{"compound": "hexagonal-diamond germanium (10-10)", "space_group": "P6_3/mmc, #194", "system": "H-terminated 6.9 Å slab", "method": "SevenNet-0 (machine-learned potential)", "surface energy referenced to the bulk and molecular H2 [J/m^2]": 0.075}
{"compound": "FePd", "space_group": "P63/mmc", "system": "(10-10) surface, 7.0 Å film", "method": "MEAM (force field)", "surface energy per unit area [J/m^2]": 1.81}
{"compound": "Sb2Se3 (antimony triselenide)", "space_group": "Pnma, #62", "system": "nanosheet, 1-layer slab", "method": "PBE+D3(BJ)", "energy of cleavage [J/m^2]": 0.54}
{"compound": "orthorhombic barium iodide (0 0 1)", "space_group": "Pnma, #62", "system": "15.9 Å thick", "method": "DFT (r2SCAN)", "EA [eV]": 2.67}
{"compound": "ordered Mg0.2Zn0.8S (11-20)", "space_group": "R3m, #160", "system": "7.8 Å thick", "method": "PET-OMat-S (machine-learned potential)", "surface energy per unit area [J/m^2]": 0.41}
{"compound": "ZrSeTe", "space_group": "P3m1, #156", "system": "neutral v_Zr, 27-atom host supercell, chemical potentials taken from the elemental phases", "method": "PBE+D3(BJ)", "ΔEf [eV]": 5.14}
{"compound": "Ba2TiNbS6", "space_group": "P-3m1, #164", "method": "DFT (LDA)", "cell parameter a [angstrom]": 6.668, "c-axis lattice parameter [angstrom]": 5.633, "ρ [g/cm³]": 4.653, "average nearest-neighbor distance ⟨dNN⟩ [angstrom]": 2.602, "separation of the closest pair of atoms [angstrom]": 2.416}
{"compound": "Mg2OsH6", "space_group": "Fm-3m", "system": "Sc substituting for Mg, 1 in 8", "method": "DFT (PBE)", "calculated widest DOS gap near the Fermi level EF [eV]": 3.076, "calculated E_LUMO − E_HOMO [eV]": 0.000}
{"compound": "ordered Ga0.25Al0.75As", "space_group": "C2/m, #12", "system": "Se_As (next to 3 Al and 3 Ga), -1.2% equibiaxial strain parallel to (11-20), Se doping level 6.25%", "method": "DFT (PBEsol)", "cell parameter a [angstrom]": 6.411, "lattice parameter b [angstrom]": 3.783, "c-axis lattice parameter [angstrom]": 11.95, "⟨dNN⟩ (dopant site, 6-fold coordination) [angstrom]": 2.712, "volume change per atom [%]": 0.095}
{"compound": "ordered Ge0.5Si0.5O2", "space_group": "P2_1/c, #14", "system": "neutral v_O (next to 1 Ge and 2 Si), cell size N_atoms = 36", "method": "PBE0@PBE", "calculated widest DOS gap near the Fermi level EF [eV]": 4.720, "calculated E_LUMO − E_HOMO [eV]": 4.720}
{"compound": "Zr3Ta4C7", "space_group": "C2/m, #12", "system": "P_C (next to 6 Ta), P doping level: 14.3%", "method": "rev-vdW-DF2", "density of states within about 0.4 eV of the Fermi energy [states/eV per atom]": 0.309}
{"compound": "CuBiOTe", "space_group": "P4/nmm", "system": "(100) surface, 8.0 Å film", "method": "DFT (PBEsol)", "ionisation energy [eV]": 3.81}
{"compound": "TiNbSi4 (0 1 0)", "space_group": "Amm2, #38", "system": "5.3 Å thick", "method": "DFT (PBEsol)", "density of states within about 0.2 eV of the Fermi energy [states/eV per atom]": 0.657}
{"compound": "wurtzite aluminum arsenide (10-10)", "space_group": "P6_3mc, #186", "system": "10.4 Å thick", "method": "PET-OMAD-S (machine-learned potential)", "surface energy per unit area [J/m^2]": 0.69}
{"compound": "CrCo2Si (1 1 0)", "space_group": "Fm-3m, #225", "system": "3.9 Å thick", "method": "optB88-vdW", "density of states within about 0.2 eV of the Fermi energy [states/eV per atom]": 1.183, "spin polarisation of the electronic states near the Fermi level [%]": 45.15, "maximum local spin moment [μB]": 2.373}
{"compound": "2H-silver (0001)", "system": "4.7 Å thick", "method": "DFT (PBEsol)", "surface energy per unit area [J/m^2]": 0.96, "observed": "Ag (Fm-3m): mean surface energy = 1.13 J/m² (solid-vapor)"}